DFT results

BaPdGe₃ [#63] / r²SCAN / ε″ (interband, 3 eV) 12 / ε″ (interband, 5 eV) 7.5
Ta₆CrPt [#139] / r²SCAN / ε″ (interband, 0.5 eV) 93 / ε″ (interband, 0.75 eV) 63 / ε″ (interband, 1 eV) 54 / ε″ (interband, 1.25 eV) 46 / ε″ (interband, 1.5 eV) 35 / ε″ (interband, 2 eV) 23
Nb6MnSn [Pm-3] / r²SCAN / ε″ (interband, 0.5 eV) 95 / ε″ (interband, 0.75 eV) 79 / ε″ (interband, 1 eV) 69 / ε″ (interband, 1.25 eV) 54 / ε″ (interband, 1.5 eV) 42 / ε″ (interband, 2 eV) 28
NiAuSe₂ [#194] / r²SCAN / ε″ (interband, 3 eV) 9.3 / ε″ (interband, 5 eV) 7.2